DFT results

ZnGa2O4 spinel; r²SCAN0+SOC; calculated widest gap near the Fermi level: 5.549 eV; calculated gap between filled and empty levels: 5.549 eV
La14AlSn in #123, neutral La vacancy (site 2 of 5), 32-atom cell; r²SCAN+SOC; density of states within about 0.4 eV of the Fermi level: 1.340 states/eV per atom